DFT results

With ωB97X-D3(BJ), we obtain for In(CH$_{3}$)$_{3}$ + GeH$_{2}$ → In(GeH$_{2}$CH$_{3}$)(CH$_{3}$)$_{2}$ (insertion, gas phase) an In–C bond distance (reacting bond, first reactant) of 2.15 Å, an In–C Mayer bond order in the first reactant (reacting bond) of 1.03 and an In Hirshfeld charge (first reactant) of 0.60 e.